FePt3Pd12 [P4/mmm, #123] was studied in PBEsol, where its net moment equals 0.35 μB/atom.
Within PBEsol, CoAu2AgIn2 [R3m, #160] (cell parameters taken from PdAu2AgIn2) is found to have a net moment of 0.25 μB/atom.
Within revTPSS, VSTe [I212121, #24] is found to have a net moment of 0.33 μB/atom.
NiFe2TiO6 [R3, #146] was studied in PBEsol, where its net moment equals 0.40 μB/atom.
AgMnS2 [R3m, #160] was studied in OFR2, where its net moment equals 0.52 μB/atom.
Within LDA, LiCrS2 [P-3m1] (remark: not the ground state) is found to have a net moment of 0.75 μB/atom.
Within PBEsol, MnRu2PtNi4 [P4/mmm, #123] (cell parameters taken from MnCo2PtNi4) is found to have a net moment of 0.20 μB/atom.
A sheet of H2CoO2 (spins up-up-down) was studied in mBEEF, where its net moment equals 0.20 μB/atom.